Relaxed structures from a DFT study of Si on Ga's site at the Ga core of the perfect 60° dislocation in GaAs (F-43m)

They can include metastable forms and reference structures, such as a clean host or a free molecule. Learned potentials proposed many of the starting structures, and made any amorphous part.

The defect in the dipole's cell (As288Ga287Si, charge +1), relaxed in r2SCAN:
576
Lattice="18.9511 -19.7375 -0.8986 22.6495 19.7375 0.508 0 0 16.0337" pbc="T T T"
As 24.825 -0.431 -0.23
As 23.019 -3.707 0.013
Ga 18.337 -2.882 -0.001
Ga 25.324 -2.869 0.014
Ga 23.186 -6.171 0.142
As 16.101 -3.758 0.087
As 20.646 -16.86 0.212
Ga 23.029 -16.026 0.208
As 23.193 -13.559 0.237
As 25.61 -10.276 0.231
Ga 20.935 -9.45 0.223
As 20.879 -6.99 0.164
As 27.959 -6.922 0.207
Ga 16.268 -6.199 0.224
As 30.337 -3.438 0.188
Ga 16.142 -16.029 0.269
As 16.285 -13.577 0.328
Ga 25.558 -12.768 0.252
Ga 18.592 -12.736 0.267
As 18.63 -10.282 0.268
Ga 27.955 -9.444 0.271
Ga 30.3 -5.999 0.273
Ga 14.067 -9.489 0.387
As 14.01 -7.067 0.391
Ga 11.646 -3.02 0.418
As 11.139 -0.646 0.387
As 11.773 -10.303 0.512
Ga 32.871 -2.757 0.493
Ga 9.476 -6.37 0.623
As 7.164 -7.052 0.727
As 9.472 -3.989 0.747
As 40.429 -0.437 0.666
As 33.514 -0.331 0.735
Ga 35.928 0.438 0.694
As 36.477 2.863 0.839
Ga 5.17 -2.859 0.878
Ga 1.202 0.442 1.05
Si 32.122 3.965 1.021
Ga 34.468 7.03 0.96
As 5.71 -0.443 1.075
Ga 8.137 0.328 1.068
As 8.823 2.74 1.139
As 29.941 3.136 1.132
As 32.132 6.302 1.061
Ga 27.548 7.086 1.24
Ga 29.811 10.28 1.165
Ga 11.358 3.447 1.265
As 11.316 5.999 1.25
Ga 13.651 6.92 1.326
As 13.657 9.443 1.275
As 27.519 9.502 1.258
Ga 16 10.27 1.349
Ga 25.329 13.59 1.341
Ga 25.441 3.75 1.41
As 18.404 6.153 1.407
As 25.307 6.192 1.352
Ga 20.707 6.985 1.402
As 20.667 9.446 1.376
Ga 22.969 10.284 1.351
As 23.026 12.74 1.381
As 16.062 12.76 1.355
Ga 18.423 13.555 1.398
As 25.502 16.041 1.421
As 14.447 -0.546 1.544
As 16.253 2.833 1.462
As 23.212 2.861 1.502
Ga 18.554 3.687 1.49
As 18.621 16.02 1.46
Ga 20.997 16.863 1.468
As 21.365 -0.44 1.749
Ga 16.675 0.385 1.667
Ga 23.619 0.423 1.731
As 28.279 -0.341 1.767
As 19.522 -3.716 2.025
Ga 21.797 -2.881 1.986
As 26.611 -3.648 2.063
Ga 14.934 -2.931 2.073
Ga 28.957 -2.768 2.122
Ga 30.279 0.901 2.074
Ga 19.543 -16.02 2.225
Ga 22.047 -12.732 2.242
As 22.099 -10.266 2.23
Ga 24.429 -9.452 2.225
As 17.425 -7.011 2.228
As 24.395 -6.973 2.162
Ga 19.703 -6.169 2.159
Ga 26.722 -6.134 2.186
As 17.203 -16.883 2.262
As 19.716 -13.562 2.264
Ga 15.2 -12.719 2.347
As 29.119 -10.321 2.294
Ga 17.491 -9.455 2.276
As 31.476 -6.889 2.308
As 15.204 -10.289 2.377
Ga 12.874 -6.266 2.413
As 12.752 -3.854 2.4
Ga 10.643 -9.521 2.543
Ga 33.852 -6.126 2.455
As 34.013 -3.637 2.507
As 10.616 -7.125 2.598
Ga 36.452 -2.866 2.57
As 36.974 -0.434 2.69
Ga 39.359 0.421 2.679
Ga 6.074 -6.209 2.756
Ga 8.461 -3.097 2.793
Ga 32.579 0.721 2.766
Ga 35.482 3.813 2.842
As 6.159 -3.779 2.856
As 33.158 3.112 2.936
As 2.271 -0.416 3.048
As 35.552 6.225 2.951
As 9.049 -0.73 3.095
Ga 4.651 0.434 3.078
As 5.206 2.861 3.109
Ga 7.655 3.618 3.138
Ga 30.983 7.103 3.111
As 30.972 9.504 3.136
Ga 28.762 3.923 3.187
As 7.762 6.11 3.163
As 28.705 6.321 3.228
Ga 10.141 6.886 3.234
As 12.669 2.703 3.308
As 24.109 9.46 3.348
Ga 12.487 10.315 3.259
Ga 26.388 10.311 3.28
As 26.424 12.744 3.329
Ga 13.147 0.232 3.426
As 26.606 2.914 3.41
Ga 14.989 3.635 3.423
As 14.878 6.121 3.354
As 21.88 6.162 3.411
Ga 17.204 6.967 3.397
Ga 24.154 7.013 3.362
As 17.178 9.445 3.362
Ga 19.506 10.265 3.381
As 19.57 12.731 3.4
Ga 21.899 13.566 3.396
Ga 24.433 16.89 3.442
As 19.767 2.859 3.52
Ga 22.038 3.707 3.491
As 22.096 16.023 3.462
As 17.9 -0.446 3.72
Ga 20.159 0.412 3.712
Ga 27.042 0.498 3.726
As 24.824 -0.432 3.778
As 23.019 -3.707 4.021
Ga 18.339 -2.879 4.007
Ga 25.323 -2.87 4.024
Ga 23.185 -6.171 4.15
As 16.103 -3.753 4.095
As 20.645 -16.86 4.221
Ga 23.028 -16.027 4.217
As 23.193 -13.56 4.246
As 25.61 -10.276 4.24
Ga 20.933 -9.451 4.231
As 20.878 -6.99 4.171
As 27.96 -6.92 4.215
Ga 16.273 -6.191 4.233
As 30.337 -3.433 4.198
Ga 16.115 -16.03 4.271
As 16.28 -13.578 4.338
Ga 25.557 -12.768 4.261
Ga 18.588 -12.737 4.275
As 18.628 -10.283 4.275
Ga 27.955 -9.442 4.279
Ga 30.3 -5.996 4.281
Ga 14.077 -9.474 4.398
As 14.016 -7.054 4.4
Ga 11.647 -3.02 4.425
As 11.139 -0.646 4.393
As 11.791 -10.282 4.523
Ga 32.869 -2.734 4.498
Ga 9.477 -6.371 4.63
As 7.166 -7.058 4.731
As 40.427 -0.436 4.676
As 33.503 -0.299 4.744
Ga 35.918 0.447 4.703
As 9.473 -3.99 4.754
As 36.439 2.873 4.838
Ga 5.17 -2.859 4.886
Ga 32.117 3.989 5.028
Ga 34.455 7.055 4.978
As 5.709 -0.443 5.084
Ga 8.136 0.328 5.077
Ga 1.2 0.442 5.059
As 8.823 2.741 5.148
As 32.139 6.369 5.079
As 29.902 3.096 5.151
Ga 29.816 10.272 5.171
Ga 11.359 3.448 5.274
As 11.316 6 5.259
Ga 13.651 6.921 5.335
Ga 27.552 7.083 5.26
As 13.657 9.444 5.284
As 27.522 9.498 5.266
Ga 25.448 3.747 5.416
As 18.404 6.154 5.416
As 25.309 6.19 5.361
Ga 20.708 6.985 5.412
As 20.667 9.446 5.385
Ga 16 10.271 5.358
Ga 22.97 10.285 5.361
As 23.026 12.74 5.391
As 16.062 12.762 5.364
Ga 18.422 13.557 5.407
Ga 25.33 13.59 5.351
As 25.502 16.041 5.431
As 16.254 2.834 5.47
As 23.215 2.861 5.507
Ga 18.554 3.688 5.499
As 18.62 16.023 5.47
Ga 20.996 16.864 5.477
As 14.447 -0.544 5.553
Ga 16.676 0.386 5.676
Ga 23.619 0.422 5.739
As 21.364 -0.44 5.757
As 28.271 -0.361 5.78
As 19.522 -3.716 6.033
Ga 21.797 -2.881 5.995
As 26.604 -3.659 6.072
Ga 14.935 -2.928 6.081
Ga 28.947 -2.777 6.132
Ga 30.267 0.889 6.087
Ga 19.532 -16.021 6.23
Ga 22.044 -12.734 6.25
As 22.096 -10.269 6.238
Ga 24.427 -9.455 6.233
As 17.425 -7.011 6.237
As 24.391 -6.978 6.17
Ga 19.704 -6.17 6.168
Ga 26.717 -6.14 6.195
As 17.188 -16.88 6.265
As 19.712 -13.563 6.272
As 29.119 -10.32 6.302
Ga 17.491 -9.455 6.285
As 31.475 -6.886 6.316
Ga 15.19 -12.722 6.356
As 15.205 -10.29 6.385
Ga 12.875 -6.261 6.422
As 12.752 -3.85 6.41
Ga 33.85 -6.116 6.46
As 34.009 -3.625 6.512
Ga 10.643 -9.515 6.551
As 10.617 -7.12 6.608
Ga 36.449 -2.859 6.579
As 36.966 -0.427 6.699
Ga 39.352 0.424 6.688
Ga 6.076 -6.212 6.761
Ga 8.463 -3.097 6.801
Ga 32.571 0.737 6.8
As 6.161 -3.781 6.863
Ga 35.464 3.798 6.875
As 33.174 3.09 6.984
As 35.547 6.217 6.956
As 9.052 -0.731 7.102
As 2.269 -0.415 7.058
Ga 4.651 0.433 7.087
As 5.203 2.861 7.118
Ga 7.654 3.617 7.147
Ga 30.992 7.123 7.107
Ga 28.756 3.904 7.175
As 7.761 6.11 7.171
As 28.718 6.31 7.236
Ga 10.14 6.887 7.242
As 30.968 9.52 7.157
As 12.67 2.704 7.317
Ga 12.487 10.317 7.267
Ga 26.391 10.309 7.288
As 26.426 12.742 7.337
Ga 13.147 0.233 7.435
As 26.596 2.913 7.428
Ga 14.99 3.636 7.432
As 14.879 6.122 7.363
As 21.881 6.161 7.42
Ga 17.205 6.968 7.407
Ga 24.156 7.011 7.37
As 17.178 9.447 7.371
As 24.112 9.458 7.356
Ga 19.506 10.266 7.39
As 19.57 12.732 7.409
Ga 21.899 13.566 7.405
As 19.768 2.858 7.527
Ga 22.04 3.706 7.498
As 22.095 16.024 7.471
Ga 24.432 16.89 7.451
As 17.9 -0.446 7.728
Ga 20.158 0.411 7.72
Ga 27.037 0.496 7.731
As 24.82 -0.435 7.787
As 23.017 -3.71 8.029
Ga 18.339 -2.879 8.015
Ga 25.32 -2.873 8.032
As 16.103 -3.752 8.103
As 20.635 -16.859 8.229
Ga 23.022 -16.027 8.225
As 25.608 -10.277 8.248
Ga 20.933 -9.452 8.24
As 20.877 -6.992 8.18
As 27.958 -6.923 8.224
Ga 16.273 -6.191 8.241
Ga 23.184 -6.173 8.158
As 30.334 -3.437 8.207
Ga 16.121 -16.031 8.288
As 16.28 -13.578 8.345
As 23.19 -13.561 8.254
Ga 25.556 -12.769 8.269
Ga 18.586 -12.737 8.284
As 18.628 -10.283 8.284
Ga 27.954 -9.444 8.288
Ga 30.298 -5.996 8.29
Ga 14.076 -9.474 8.404
As 14.016 -7.054 8.408
Ga 11.647 -3.017 8.435
As 11.138 -0.643 8.404
As 11.791 -10.283 8.53
Ga 32.868 -2.737 8.514
Ga 9.477 -6.367 8.64
As 7.164 -7.049 8.744
As 40.422 -0.433 8.685
Ga 35.91 0.449 8.716
As 9.473 -3.987 8.764
As 33.498 -0.313 8.761
Ga 5.173 -2.863 8.895
As 36.456 2.871 8.859
Ga 32.135 3.975 9.032
Ga 34.45 7.052 8.979
As 5.712 -0.446 9.091
Ga 8.139 0.327 9.085
Ga 1.196 0.443 9.067
As 32.137 6.361 9.079
As 8.824 2.74 9.156
As 29.905 3.104 9.154
Ga 29.813 10.284 9.183
Ga 11.359 3.448 9.282
As 11.316 6 9.267
Ga 13.651 6.922 9.343
Ga 27.558 7.079 9.256
As 13.657 9.445 9.292
As 27.523 9.497 9.274
Ga 25.441 3.746 9.426
As 18.405 6.153 9.424
As 25.312 6.19 9.369
Ga 20.709 6.984 9.419
As 20.668 9.446 9.393
Ga 15.999 10.276 9.365
Ga 22.971 10.284 9.368
As 23.027 12.739 9.398
As 16.06 12.768 9.371
Ga 18.421 13.561 9.415
Ga 25.331 13.59 9.358
As 25.504 16.04 9.438
As 16.256 2.835 9.479
As 23.21 2.86 9.519
Ga 18.558 3.687 9.508
As 18.617 16.027 9.478
Ga 20.994 16.867 9.485
As 14.447 -0.544 9.561
Ga 16.676 0.386 9.684
Ga 23.616 0.421 9.747
As 21.362 -0.442 9.766
As 28.271 -0.362 9.785
As 19.522 -3.717 10.042
Ga 21.796 -2.882 10.003
As 26.603 -3.66 10.08
Ga 14.936 -2.928 10.09
Ga 28.945 -2.776 10.138
Ga 30.263 0.898 10.085
Ga 19.531 -16.021 10.244
As 22.096 -10.269 10.246
Ga 24.426 -9.456 10.242
As 17.425 -7.011 10.245
As 24.39 -6.979 10.179
Ga 19.703 -6.17 10.176
Ga 26.717 -6.141 10.203
As 17.187 -16.88 10.285
As 19.712 -13.564 10.281
Ga 22.044 -12.735 10.259
As 29.119 -10.321 10.311
Ga 17.491 -9.456 10.293
As 31.475 -6.887 10.324
Ga 15.19 -12.722 10.363
As 15.205 -10.29 10.392
Ga 12.875 -6.261 10.43
As 12.753 -3.85 10.418
Ga 33.85 -6.118 10.473
As 34.008 -3.627 10.528
Ga 10.643 -9.515 10.555
As 10.617 -7.12 10.616
Ga 36.447 -2.859 10.59
As 36.963 -0.426 10.711
Ga 39.349 0.424 10.699
Ga 6.076 -6.213 10.776
Ga 8.462 -3.097 10.811
Ga 32.563 0.733 10.81
As 6.16 -3.782 10.875
Ga 35.462 3.797 10.883
As 33.171 3.087 11.014
As 35.546 6.216 10.959
As 9.051 -0.731 11.113
As 2.271 -0.416 11.063
Ga 4.652 0.433 11.093
As 5.204 2.86 11.123
Ga 30.993 7.122 11.098
Ga 7.654 3.617 11.154
Ga 28.754 3.907 11.167
As 7.761 6.109 11.179
As 28.719 6.312 11.241
As 30.968 9.52 11.164
As 12.67 2.703 11.325
Ga 10.14 6.886 11.251
Ga 12.487 10.316 11.275
Ga 26.391 10.31 11.294
As 26.426 12.743 11.346
Ga 13.146 0.232 11.443
As 26.597 2.913 11.436
Ga 14.989 3.635 11.44
As 14.879 6.122 11.371
As 21.882 6.161 11.429
Ga 17.205 6.968 11.413
Ga 24.157 7.01 11.376
As 17.178 9.446 11.377
As 24.112 9.458 11.365
Ga 19.506 10.266 11.396
As 19.57 12.732 11.414
Ga 21.899 13.566 11.411
As 19.771 2.859 11.539
Ga 22.044 3.706 11.511
As 22.096 16.024 11.477
Ga 24.433 16.89 11.457
As 17.9 -0.446 11.737
Ga 20.159 0.411 11.729
Ga 27.035 0.496 11.731
As 24.819 -0.436 11.794
As 23.016 -3.71 12.038
Ga 18.339 -2.879 12.024
Ga 25.32 -2.873 12.039
As 16.103 -3.753 12.112
As 20.646 -16.861 12.235
Ga 23.028 -16.027 12.232
Ga 20.933 -9.452 12.248
As 20.877 -6.992 12.189
As 27.958 -6.923 12.232
Ga 16.273 -6.192 12.249
Ga 23.183 -6.174 12.167
As 30.335 -3.437 12.214
Ga 16.112 -16.031 12.306
As 23.193 -13.56 12.262
Ga 25.557 -12.769 12.277
Ga 18.587 -12.738 12.292
As 18.627 -10.284 12.293
As 25.609 -10.277 12.256
Ga 27.955 -9.444 12.296
Ga 30.299 -5.998 12.298
As 16.28 -13.579 12.353
Ga 14.078 -9.474 12.41
As 14.016 -7.055 12.416
Ga 11.646 -3.019 12.443
As 11.139 -0.645 12.413
As 11.791 -10.282 12.535
Ga 32.866 -2.735 12.528
Ga 9.477 -6.37 12.648
As 40.428 -0.437 12.69
Ga 35.907 0.448 12.729
As 7.167 -7.059 12.757
As 9.472 -3.989 12.773
As 33.491 -0.299 12.782
Ga 5.171 -2.859 12.903
As 36.435 2.873 12.881
Ga 32.12 3.987 13.04
Ga 34.455 7.055 12.979
As 5.71 -0.444 13.099
Ga 8.137 0.327 13.094
Ga 1.201 0.442 13.074
As 32.139 6.368 13.079
As 8.823 2.741 13.164
As 29.899 3.107 13.157
Ga 29.818 10.27 13.196
Ga 11.359 3.447 13.291
As 11.316 6 13.275
Ga 27.553 7.085 13.254
As 13.657 9.444 13.3
As 27.522 9.5 13.283
Ga 25.456 3.747 13.44
As 18.404 6.153 13.432
As 25.312 6.19 13.377
Ga 13.651 6.921 13.351
Ga 20.708 6.985 13.427
As 20.667 9.446 13.401
Ga 16 10.271 13.373
Ga 22.97 10.284 13.375
As 23.026 12.74 13.406
As 16.062 12.761 13.378
Ga 18.422 13.557 13.422
Ga 25.33 13.59 13.366
As 25.502 16.041 13.446
As 16.254 2.833 13.487
As 23.221 2.862 13.533
Ga 18.555 3.687 13.516
As 18.62 16.022 13.484
Ga 20.996 16.864 13.492
As 14.447 -0.546 13.57
Ga 16.675 0.385 13.693
As 21.365 -0.44 13.775
As 28.265 -0.367 13.788
Ga 23.619 0.422 13.756
Ga 21.797 -2.881 14.012
As 19.522 -3.716 14.051
As 26.603 -3.66 14.088
Ga 14.934 -2.93 14.098
Ga 28.947 -2.781 14.145
Ga 30.249 0.9 14.082
Ga 19.543 -16.021 14.248
As 24.391 -6.978 14.187
Ga 19.703 -6.17 14.185
Ga 26.717 -6.141 14.212
As 17.204 -16.883 14.285
As 19.715 -13.563 14.288
Ga 22.046 -12.734 14.267
As 22.097 -10.268 14.255
As 29.119 -10.321 14.319
Ga 17.491 -9.456 14.303
Ga 24.427 -9.455 14.25
As 17.425 -7.012 14.254
As 31.476 -6.889 14.333
Ga 15.2 -12.72 14.371
As 15.204 -10.29 14.401
Ga 12.874 -6.265 14.438
As 12.752 -3.853 14.427
Ga 33.852 -6.126 14.478
As 34.015 -3.638 14.53
Ga 10.644 -9.519 14.562
As 10.616 -7.124 14.625
Ga 36.453 -2.866 14.596
As 36.976 -0.435 14.711
Ga 39.36 0.421 14.704
Ga 6.074 -6.21 14.781
Ga 8.462 -3.097 14.819
Ga 32.532 0.72 14.841
As 6.159 -3.78 14.882
Ga 35.468 3.812 14.916
As 35.551 6.224 14.963
As 9.05 -0.731 15.12
As 2.271 -0.416 15.073
Ga 4.652 0.434 15.102
As 5.205 2.861 15.133
As 33.142 3.111 15.067
Ga 30.988 7.102 15.096
Ga 7.655 3.617 15.163
Ga 28.768 3.931 15.163
As 7.762 6.11 15.187
As 28.708 6.328 15.248
As 30.975 9.502 15.184
As 12.669 2.702 15.333
Ga 10.141 6.886 15.259
Ga 12.487 10.315 15.284
Ga 26.388 10.31 15.302
Ga 14.988 3.634 15.448
As 14.878 6.121 15.379
As 21.88 6.162 15.436
Ga 17.204 6.967 15.422
Ga 24.155 7.013 15.384
As 17.178 9.445 15.386
As 24.109 9.46 15.372
Ga 19.506 10.265 15.405
As 19.57 12.731 15.424
As 26.424 12.743 15.354
Ga 21.899 13.565 15.42
Ga 13.146 0.232 15.452
As 19.767 2.858 15.545
As 26.62 2.919 15.458
Ga 22.039 3.706 15.516
As 22.096 16.023 15.486
Ga 24.432 16.89 15.466
As 17.899 -0.448 15.745
Ga 20.158 0.41 15.737
Ga 27.042 0.5 15.741
